Computed values

We ran DFT-PBEsol on CuAu-ordered GaAlN2 [P-4m2] (+1.12% shear strain between [100] and [001]) and found that its strain-induced change in total energy is 0.698 meV/atom and its shear stress is 1.827 GPa.

When ScAlPAs [R3m] (+1% biaxial strain in the (11-20) plane) is calculated with DFT-r2SCAN, the cell volume per atom is 25 Å3/atom.

When BaSrS2O8 [R-3] is calculated with DFT-HSE06, the formation energy from the elements is -2.3 eV/atom.

We ran DFT-HSE06 on Al₂SiTe [I-42d, No. 122] and found that its softest optical mode frequency at q = 0 (negative if unstable) is 80.12 cm^-1.

When AsSSn₂ [R-3m, No. 166] is calculated with DFT-PBEsol, the a-axis lattice constant is 4.023 Å, the c-axis lattice parameter is 19.95 Å, the ρ_calc is 6.136 g/cc, the mean nearest-neighbor separation is 2.850 Å, the minimum first-shell coordination distance d_min of Sn is 2.843 Å and the maximum distance from Sn to its first-shell neighbors is 2.870 Å.

We ran DFT-r2SCAN on AgLaSi [I4₁md, No. 109] (biaxially strained by -1.2% in the (001) plane) (remark: without LO-TO splitting) and found that its highest optical phonon frequency at Γ is 295 cm^-1.

When F₃H₂P [Cmcm, No. 63] (at 2 GPa) is calculated with r2SCAN+D3(BJ) (remark: doubtful: it relaxed to a cell whose proportions differ from the given one's by over 8%), the softest optical mode frequency at q = 0 (negative if unstable) is -39.74 cm^-1.

We ran PBEsol+D3 on F₂N₂Zn [C2/m, No. 12] (at 0.5 GPa) and found that its softest optical mode frequency at q = 0 (negative if unstable) is 81.27 cm^-1.